gaseous Ga(dmae)⁺, doublet, cation of: (2-dimethylaminoethoxo)gallium by ωB97X-D3(BJ) -> Ga-O distance 1.785 Å, Ga-N distance 2.074 Å, N-Ga-O angle 91 degrees
surface reaction CH3NH2_ads → CH2NH2_ads + H_ads on single-crystal Ru(10-11) by r2SCAN+rVV10//rev-vdW-DF2 (remark: the same calculation in rev-vdW-DF2 missed its lab check) -> activation barrier from the adsorbed reactant 0.58 eV, energy of the transition state relative to the gas-phase reactant -0.98 eV
a 6-atom Cu cluster on bare Ge(100), with buckled dimers (p(2×2)), lowest form found, unreacted with the surface by rev-vdW-DF2 (remark: the same calculation in r2SCAN+rVV10 missed its lab check; an atom lies within the surface; includes the cost of raising sunken adatoms to the surface) -> binding energy per atom against isolated adatoms (positive if bound) 0.42 eV
antiparallel MoS2/WS2 van der Waals bilayer with stacking sequence AbA/CbC (bottom layer first), registry given bottom first, anions in caps, strained to a shared lattice constant a, symmetric dual-gate FET doping, electronic T = 300 K, frozen ions by rev-vdW-DF2 with spin-orbit coupling (remark: not checked against measurements; rough if the carriers fill a light pocket) -> Fermi level minus the valence band maximum with 3×10¹³ holes per cm² -59 meV, Fermi level minus the valence band maximum with 1×10¹³ holes per cm² -4 meV, Fermi level minus the valence band maximum with 0.3×10¹³ holes per cm² 35 meV, Fermi level minus the conduction band minimum with 0.3×10¹³ electrons per cm² -35 meV, Fermi level minus the conduction band minimum with 1×10¹³ electrons per cm² -5 meV, Fermi level minus the conduction band minimum with 3×10¹³ electrons per cm² 14 meV